| Compound | Space group | Case | Theory | Result |
|---|---|---|---|---|
| Ta2NbN3 | - | (10-10) film, about 14 Å thick (on the ordered crystal's own axes) | GGA-PBEsol | lattice constant a 2.892 Å; lattice constant b 5.186 Å; mean distance to the nearest neighbour 2.046 Å; height between the outermost atoms 12.55 Å |
| Al1 As6 In5 | Cm, #8 | - | GGA-PBEsol | lattice constant a 7.370 Å; lattice constant b 12.77 Å; lattice constant c 7.375 Å; density 5.332 g/cm³; mean distance to the nearest neighbour 2.561 Å; β of the conventional cell 109.4 ° |
| hafnium dioxide(100) surface | Pca2₁, #29 | 7.8 Å slab | GGA-PBE | ionization energy 7.3 eV |
| Cs4 Li1 Na3 O8 Si2 | P1, #1 | - | MACE-MPA-0 (machine-learned potential) | elastic Debye temperature 204.8 K |